{"compound": "tetragonal GdSBr", "space_group": "#129", "method": "DFT (r2SCAN)", "largest local magnetic moment (spin contribution) [Bohr magnetons]": 6.766}
{"compound": "cubic TaNiGa", "space_group": "#216", "method": "HSEsol", "computed band gap [eV]": 0.42}
{"compound": "tetragonal Co5CuAl4", "space_group": "#123", "method": "DFT (r2SCAN)", "density of states within about 0.2 eV of the Fermi energy [states/eV per atom]": 0.519}
{"compound": "rhombohedral Cu3TaS3Te", "space_group": "#160", "method": "M08-HX", "computed direct gap E_g,dir [eV]": 5.391}
{"compound": "BaMgAgGa", "space_group": "R3m", "method": "DFT (LDA)", "density of states within about 0.2 eV of the Fermi energy [states/eV per atom]": 0.640, "Fermi velocity averaged over the Fermi surface [10⁵ m/s]": 3.601}
{"compound": "monoclinic ordered Rb1.5K0.5CuP", "space_group": "#6", "method": "mBJ", "electron effective mass [m_e]": 0.52}
{"compound": "trigonal MgCdZn4O6", "space_group": "#143", "method": "LMBJ", "computed direct gap E_g,dir [eV]": 2.855}
{"compound": "hexagonal Cu2Bi", "space_group": "#194", "system": "constrained to the Cu2In lattice", "method": "LAK", "density of states within about 0.2 eV of the Fermi energy [states/eV per atom]": 0.299}
{"compound": "triclinic FeCo3Pd", "space_group": "#2", "system": "P-1 atomic arrangement with 62% mixed pairs", "method": "DFT (r2SCAN)", "density of states within about 0.4 eV of the Fermi energy [states/eV per atom]": 0.795, "spin polarization near the Fermi level [%]": -68.59, "largest local magnetic moment (spin contribution) [Bohr magnetons]": 2.970}
{"compound": "trigonal HfZr2C2", "space_group": "#156", "method": "DFT (PBEsol)", "E_f [eV/atom]": -0.79}
{"compound": "orthorhombic Ca2PtAu", "space_group": "#38", "system": "+2.4% uniaxial deformation along [100]", "method": "DFT (PBEsol)", "remark": "doubtful", "elastic strain energy [meV per atom]": 2.327}
{"compound": "Si2H12B2N2", "space_group": "P21/c", "method": "rVV10", "computed band gap [eV]": 4.02}
{"compound": "Ca2HfSc3Ir4", "space_group": "C222", "method": "OFR2", "remark": "doubtful: it includes the strain energy of another functional's geometry", "E_f [eV/atom]": -0.76}
{"compound": "Al6Si5", "space_group": "R-3c", "system": "at 10 GPa", "method": "hybrid DFT (HSE06)", "ΔV/V_0 [%]": -9.369}
{"compound": "Zn2GeSiN4", "space_group": "I-42m", "method": "DFT (PBEsol)", "electron effective mass [m_e]": 0.25}
{"compound": "monoclinic La2Si2O7", "space_group": "#12", "method": "hybrid DFT (HSE06)", "computed direct gap E_g,dir [eV]": 6.402}